- hexagonal GaN, Sb_Ga, charge +1, spin 1/2, about C3v symmetry, nucleus: Ga with 4 N at 1.93 to 1.96 Å, 1.96 Å from the atom with the most spin, mean of 3 alike: PBEsol on HSE06 geometries ⁶⁹Ga quadrupolar coupling constant C_Q 11.2 MHz, atomic spin population (Voronoi partitioning) 0.003 electrons